According to B2GP-PLYP-D3(BJ)//ωB97X-D3(BJ), the process CCl(g) + e⁻ → C(g) + Cl⁺(g) + 2e⁻ (remark: not checked against measurements) has a thermochemical threshold at 0 K of 16.91 eV.

According to ωB97M-V//ωB97X-D3(BJ), the gas-phase dissociative ionization e⁻ + iPrNH2 → NHiPr + H⁺ + 2 e⁻ (parent molecule: isopropylamine) has a thermochemical threshold at 0 K of 17.68 eV.

According to PBE0-D3(BJ)//ωB97X-D3(BJ), the gas-phase dissociative electron attachment e⁻ + SbEtCl2 → SbCl2⁻ + C2H5 (remark: not checked against measurements; a ground state's spin is unsure) has a thermochemical threshold at 0 K of 0.54 eV.

At the PBE0-D3(BJ)//ωB97X-D3(BJ) level, the Rh(CO)⁺ + SiH3 + 2e⁻ channel in electron ionization of gas-phase Rh(SiH3)(CO) (remark: not checked against measurements) shows a thermochemical threshold at 0 K of 10.61 eV.

At the B2GP-PLYP-D3(BJ)//ωB97X-D3(BJ) level, the dipolar dissociation (DD) channel e⁻ + Mo(O2CH)3 → [O2CH]⁻ + [Mo(O2CH)2]⁺ + e⁻ (gas phase) (remark: not checked against measurements) shows a thermochemical threshold at 0 K of 8.62 eV.

At the B2GP-PLYP-D3(BJ)//ωB97X-D3(BJ) level, the gas-phase dissociative ionization e⁻ + GeMe(CF3) → Ge(CF3)⁺ (rearranged) + CH3 + 2 e⁻ (remark: not checked against measurements) shows a thermochemical threshold at 0 K of 10.01 eV.

At the r2SCAN-D4//ωB97X-D3(BJ) level, the gas-phase ion-pair formation e⁻ + RhH(CO)2 → RhH(CO)⁻ + CO⁺ + e⁻ (remark: not checked against measurements) shows a thermochemical threshold at 0 K of 14.46 eV.

According to r2SCAN-D4//ωB97X-D3(BJ), the CoCl2 + Br⁻ channel of DEA to gaseous CoCl2Br (remark: not checked against measurements) has a thermochemical threshold at 0 K of -1.30 eV.

At the B2GP-PLYP-D3(BJ)//ωB97X-D3(BJ) level, the gas-phase ion-pair formation e⁻ + AsH2Ph → AsHPh⁺ + H⁻ + e⁻ (remark: not checked against measurements) shows a thermochemical threshold at 0 K of 9.88 eV.

According to B2GP-PLYP-D3(BJ)//ωB97X-D3(BJ), the gas-phase dissociative ionization e⁻ + EtOH → C2H5⁺ + OH + 2 e⁻ (parent molecule: ethanol) (remark: this method's mean absolute error is over its lab check's limit) has a thermochemical threshold at 0 K of 11.96 eV.

According to PBE0-D3(BJ)//ωB97X-D3(BJ), the gas-phase electron-impact dissociative ionization CH2ClI + e⁻ → H⁺ + CHClI + 2e⁻ has a thermochemical threshold at 0 K of 17.54 eV.

At the ωB97M-V//ωB97X-D3(BJ) level, the gas-phase dissociative ionization e⁻ + PI → P + I⁺ + 2 e⁻ (remark: not checked against measurements) shows a thermochemical threshold at 0 K of 12.45 eV.

At the B2GP-PLYP-D3(BJ)//ωB97X-D3(BJ) level, the gas-phase dissociative electron attachment e⁻ + NbCl4(NHMe) → NbCl4⁻ + NHMe (remark: not checked against measurements) shows a thermochemical threshold at 0 K of 0.31 eV.

At the PBE0-D3(BJ)//ωB97X-D3(BJ) level, the gas-phase dissociative electron attachment e⁻ + TaCl4(SMe) → TaCl3(SMe) + Cl⁻ (remark: not checked against measurements) shows a thermochemical threshold at 0 K of 0.10 eV.

According to ωB97M-V//ωB97X-D3(BJ), the gas-phase dissociative electron attachment e⁻ + VO(NH2) → V(NH2) + O⁻ (remark: not checked against measurements; unsure, as CCSD(T) disagrees) has a thermochemical threshold at 0 K of 4.69 eV.

According to PBE0-D3(BJ)//ωB97X-D3(BJ), the gas-phase ion-pair formation e⁻ + AlMe2(acac) → AlMe(acac)⁺ + CH3⁻ + e⁻ (acac: acetylacetonato) (remark: not checked against measurements) has a thermochemical threshold at 0 K of 8.64 eV.

According to r2SCAN-D4//ωB97X-D3(BJ), the gas-phase dissociative ionization e⁻ + TaCl2(NMe2) → TaCl2 + NMe2⁺ + 2 e⁻ (remark: not checked against measurements; a ground state's spin is unsure; the ion is taken intact, though it has a lower isomer) has a thermochemical threshold at 0 K of 12.52 eV.

According to r2SCAN-D4//ωB97X-D3(BJ), the gas-phase dissociative ionization e⁻ + C5Me5 → C10H14⁺ (SMILES C=C1C(C)=C(C)C(C)=C1C) + H + 2 e⁻ (parent molecule: pentamethylcyclopentadienyl radical) (remark: not checked against measurements) has a thermochemical threshold at 0 K of 9.11 eV.

At the ωB97M-V//ωB97X-D3(BJ) level, the gas-phase dissociative ionization e⁻ + BCl2(NEt2) → BCl2⁺ + NEt2 + 2 e⁻ (remark: not checked against measurements) shows a thermochemical threshold at 0 K of 12.62 eV.

According to r2SCAN-D4//ωB97X-D3(BJ), the gas-phase dissociative ionization e⁻ + MoO(NMe2) → Mo(NMe2) + O⁺ + 2 e⁻ (remark: not checked against measurements) has a thermochemical threshold at 0 K of 20.46 eV.

According to CCSD(T)//ωB97X-D3(BJ), dissociative ionization of gas-phase HCN by electron impact to give CH⁺ + N + 2e⁻ (parent molecule: hydrogen cyanide) has a thermochemical threshold at 0 K of 20.10 eV.

According to PBE0-D3(BJ)//ωB97X-D3(BJ), the gas-phase electron-impact dissociative ionization CoOF + e⁻ → F⁺ + CoO + 2e⁻ (remark: not checked against measurements) has a thermochemical threshold at 0 K of 22.45 eV.

According to PBE0-D3(BJ)//ωB97X-D3(BJ), SiCl3⁻ formation from Si3Cl8 by gas-phase DEA with loss of neutral Si(SiCl3)Cl2 (parent molecule: octachlorotrisilane) (remark: not checked against measurements) has a thermochemical threshold at 0 K of 0.31 eV.

According to PBE0-D3(BJ)//ωB97X-D3(BJ), the gas-phase electron-impact dissociative ionization FeBr(CO)2 + e⁻ → Br⁺ + Fe(CO)2 + 2e⁻ (remark: not checked against measurements; the double hybrid and the other functionals disagree; a ground state's spin is unsure) has a thermochemical threshold at 0 K of 15.45 eV.

According to B2GP-PLYP-D3(BJ)//ωB97X-D3(BJ), the SiCl3⁺ + NCO + 2e⁻ channel in electron ionization of gas-phase SiCl3(NCO) (remark: not checked against measurements) has a thermochemical threshold at 0 K of 12.99 eV.

According to ωB97M-V//ωB97X-D3(BJ), the gas-phase ion-pair formation e⁻ + GaMe2(NH2) → GaMe(NH2)⁺ + CH3⁻ + e⁻ (remark: not checked against measurements) has a thermochemical threshold at 0 K of 9.47 eV.

According to r2SCAN-D4//ωB97X-D3(BJ), the gas-phase electron-impact dissociative ionization NiI(NH2) + e⁻ → NH2⁺ + NiI + 2e⁻ (remark: not checked against measurements) has a thermochemical threshold at 0 K of 14.30 eV.

At the ωB97M-V//ωB97X-D3(BJ) level, the gas-phase dissociative ionization e⁻ + Ge(dmamp)2 → Ge(dmamp) + dmamp⁺ (rearranged) + 2 e⁻ (dmamp: 1-dimethylamino-2-methyl-2-propoxo) (remark: not checked against measurements) shows a thermochemical threshold at 0 K of 8.84 eV.

At the B2GP-PLYP-D3(BJ)//ωB97X-D3(BJ) level, the gas-phase dissociative ionization e⁻ + MoEtCl3 → MoEtCl2 + Cl⁺ + 2 e⁻ (remark: not checked against measurements) shows a thermochemical threshold at 0 K of 16.76 eV.

According to ωB97M-V//ωB97X-D3(BJ), the gas-phase dissociative ionization e⁻ + Pb(OH)3 → Pb(OH)2 + OH⁺ + 2 e⁻ (remark: not checked against measurements) has a thermochemical threshold at 0 K of 13.86 eV.

At the B2GP-PLYP-D3(BJ)//ωB97X-D3(BJ) level, the gas-phase dissociative electron attachment e⁻ + YEtCl2 → YCl2 + C2H5⁻ (remark: not checked against measurements) shows a thermochemical threshold at 0 K of 3.05 eV.

At the PBE0-D3(BJ)//ωB97X-D3(BJ) level, the gas-phase dissociative ionization e⁻ + CuH(hfac) → Cu(hfac)⁺ + H + 2 e⁻ (hfac: hexafluoroacetylacetonato) (remark: not checked against measurements) shows a thermochemical threshold at 0 K of 10.43 eV.